| crystal | symmetry | case | functional | remark | E_form [eV] |
|---|---|---|---|---|---|
| Al7P2As3Sb2 | R3m | neutral native aluminum interstitial, 56-atom host supercell, chemical potentials taken from the elemental phases | optB88-vdW | doubtful: it includes the strain energy of another functional's geometry | 2.86 |
| In2Ga4PAs5 | Cm | neutral As vacancy (site 2 of 5), 36-atom cell, from the pure elements | DFT-HSE06 | doubtful: it includes the strain energy of another functional's geometry | 3.80 |
| K2Li2PbO4 | C2/m | neutral Li vacancy, 27-atom cell, from the pure elements | DFT (LDA) | doubtful: it includes the strain energy of another functional's geometry | 4.62 |
| MgCdZn2Te4 | Pm | neutral zinc vacancy defect (site 1 of 2), 32-atom host supercell, chemical potentials taken from the elemental phases | DFT-PBEsol | - | 2.40 |
| Hf2Sn3S4Se6 | P3m1 | neutral native tin interstitial, 45-atom host supercell, chemical potentials taken from the elemental phases | rVV10 | - | 0.42 |
| W3Ge | Pm-3n | neutral tungsten-on-germanium antisite, 32-site supercell, μ_W at the W-rich limit | PET-OMat-S (machine-learned potential) | - | 0.37 |
| Cd4ZnSSe4 | R3m | neutral native sulfur interstitial, 30-atom host supercell, chemical potentials taken from the elemental phases | DFT (LDA) | doubtful: it includes the strain energy of another functional's geometry | 1.11 |
| ZrTa3Al2C2 | P3m1 | neutral Al interstitial, 32-atom cell, from the pure elements | rev-vdW-DF2 | doubtful: it includes the strain energy of another functional's geometry | 1.22 |